Cd2SeTe (space group R3m)
functional: PBEsol
energy relative to the P3m1 phase: -1.17 meV per atom

SiC (space group P63/mmc)
functional: PBE
remark: doubtful: it includes the strain energy of another functional's geometry
energy relative to the P3m1 phase: 779.3 meV per atom

Zn2SSe (space group P-4m2)
functional: PBEsol
remark: doubtful: it includes the strain energy of another functional's geometry
energy relative to the P3m1 phase: -6.07 meV per atom

2H-germanium carbide, B4-type starting model
functional: WC
remark: doubtful: it includes the strain energy of another functional's geometry
energy relative to the P3m1 phase: 3.89 meV per atom

SnSi2 (space group P6/mmm)
functional: MACE-MPA-0 (machine-learned potential)
energy relative to the P3m1 phase: 253.1 meV per atom

ZnMg3O4 (space group Pm-3m)
functional: PBE+D3(BJ)
energy relative to the P3m1 phase: -89.93 meV per atom